DFT results

formula & system & method & remark & result \\
\hline
Ge5SiAsP5 & two-dimensional structure & PBE0@PBE & doubtful & electron affinity (EA) 3.45 eV \\
Mo4Se5STe2 & sheet & LDA & - & mixing energy relative to isostructural Mo2S3Te and Mo2Se3Te sheets 1.356 meV per atom \\